First-principles data

Ni2Pt3(103) (space group I4/mmm) by DFT (r2SCAN) => surface energy σ 1.97 J/m^2
B2Ru5Sc2W(210) (space group P4/mbm) by DFT (r2SCAN) => surface energy σ 2.72 J/m^2
Ga13Al14Ge2As27 (space group R3), (02-21) surface by DFT (r2SCAN) (remark: may be polar) => surface energy σ 1.05 J/m^2
Hf7O16Pd(021) (space group C2/c) by DFT (r2SCAN) (remark: perhaps lowered by a distortion) => surface energy σ 1.45 J/m^2
PRa2(01-13) (space group P-3m1) by r2SCAN+D4 => surface energy σ 0.31 J/m^2
Ge9Si6Sn(311) (space group F-43m) by DFT (r2SCAN) (remark: may be polar) => surface energy σ 1.14 J/m^2
Mo5Al13 (space group C2/m), (115) surface by DFT (r2SCAN) => surface energy σ 1.73 J/m^2
HfO4Zr(210) (space group Pban) by DFT (r2SCAN) => surface energy σ 1.55 J/m^2